DFT results

AM05 gives SnGeSi14C4 in Pm (remark: doubtful: it includes the strain energy of another functional's geometry) a formation energy from the elements of 0.33 eV atom⁻¹.
PET-OMAD-S (machine-learned potential) predicts that AgSi2Bi3 in No. 9 has a formation energy from the elements of 0.37 eV atom⁻¹.
PET-MAD-S 1.6 (machine-learned potential) gives SnCSi8 in No. 8 a formation energy from the elements of 0.20 eV atom⁻¹.
PET-OMat-S (machine-learned potential) predicts that FeCoPBr in No. 25 (remark: doubtful: it includes the strain energy of another functional's geometry) has a formation energy from the elements of -0.08 eV atom⁻¹.
r2SCAN meta-GGA predicts that Ni7Li5 in No. 25 has a formation energy from the elements of 0.07 eV atom⁻¹.
HSE06 hybrid DFT gives Ba2SrIn in No. 82 (remark: doubtful: it includes the strain energy of another functional's geometry) a formation energy from the elements of -0.22 eV atom⁻¹.
r2SCAN+SOC gives B4PAsSb2 in No. 160 (remark: doubtful: it includes the strain energy of another functional's geometry) a formation energy from the elements of 0.14 eV atom⁻¹.
rMS-RPBEl gives ordered InP0.5Sb0.5 in No. 122 (remark: doubtful: it includes the strain energy of another functional's geometry) a formation energy from the elements of -0.13 eV atom⁻¹.
r2SCAN meta-GGA gives Cs4Re6Se13 in No. 15 a formation energy from the elements of -0.81 eV atom⁻¹.
MACE-MPA-0 (machine-learned potential) gives L11-ordered AuCu a formation energy from the elements of 0.02 eV atom⁻¹. Measurements on AuCu (phase not stated) find a formation enthalpy of -4.46 kcal/mol, or -0.0967 eV/atom (298.15 K).
MACE-MPA-0 (machine-learned potential) predicts that Hf4Ir3Cu in No. 139 has a formation energy from the elements of -0.76 eV atom⁻¹.
r2SCAN meta-GGA gives YAgAl4Ge2 in No. 166 a formation energy from the elements of -0.32 eV atom⁻¹.
rev-vdW-DF2 gives HfCuGe2 in No. 129 (remark: doubtful: it includes the strain energy of another functional's geometry) a formation energy from the elements of -0.38 eV atom⁻¹.
r2SCAN+D3(BJ) gives a sheet of NbMoS4 in Pmmn (1 layer) a formation energy from the elements of -1.06 eV atom⁻¹.
PET-OMat-S (machine-learned potential) gives Zr2TiC2 in No. 12 a formation energy from the elements of -0.76 eV atom⁻¹.
r2SCAN+rVV10 gives Zr2TiSe3Te3 in Cm a formation energy from the elements of -1.22 eV atom⁻¹.